First-principles data

K at the fcc Au Σ7 (321)[-111] symmetric tilt GB, most stable site, solute coverage of 1 atom per 0.95 nm² by DFT (r2SCAN) => nearest Au neighbor distance of the K solute 3.02 Å, q_Bader of the K solute 0.73 e, Voronoi atomic volume of segregated K 22.4 Å³